Simulation summary

PBEsol predicts that Zr2C in R-3m (on the lattice of Ti2C) (remark: without LO-TO splitting) has a maximum zone-center phonon frequency (no LO-TO splitting) of 697 cm-1.
PBE0 predicts that Mg5O6Zn in C2/m (-3% equibiaxial strain in (001)) has a calculated E_gap of 6.22 eV.
r2SCAN gives Al4Cu3LiO8 in C2 a calculated E_gap of 1.55 eV.
PBE predicts that BrCl2K3 in Immm has a static dielectric constant of 5.8.
PBEsol predicts that In2AlP3 in I-4m2 has a Voigt–Reuss–Hill shear modulus of 36.01 GPa, a VRH Young's modulus of 92.80 GPa, a single-crystal elastic constant C11 of 129.9 GPa, a single-crystal elastic constant C12 of 33.72 GPa and a single-crystal elastic constant C13 of 57.20 GPa.
PET-OMAD-S (machine-learned potential) predicts that MgZr in P4/mmm (lattice fixed to that of PdMg) (remark: without LO-TO splitting) has a maximum zone-center phonon frequency (no LO-TO splitting) of 415 cm-1.
PBEsol gives Ba2O9SrTi3 in Cmm2 (-3.6% equibiaxial strain in (010)) a half-trace of the in-plane stress tensor (compression negative) of -13.53 GPa.
r2SCAN predicts that LaLiO6TiZr in P2/m (remark: without LO-TO splitting) has a maximum zone-center phonon frequency (no LO-TO splitting) of 797 cm-1.
r2SCAN gives Al6Ni2PtRh3 in P4mm a ΔHf of -0.96 eV/atom.
LDA gives 2H-WSe2 in P63/mmc (+0.75% biaxial strain in the (0001) plane) an electron effective mass of 0.47 mₑ.
PBEsol gives RuCoNiAl6 in P-3m1 (+1% biaxial strain in the (0001) plane) a unit cell dimension a of 4.060 Å, a lattice parameter c of 19.53 Å, a crystallographic density Dx of 4.533 g/cm³, a mean nearest-neighbour distance of 2.438 Å, a min. Ru–1NN distance of 2.486 Å and a longest center-to-vertex distance in the Ru coordination polyhedron of 2.539 Å.
WC gives a two-dimensional crystal of SSeZr (both in-plane lattice constants changed by -1.6%) a valence band maximum below the vacuum level of 5.62 eV.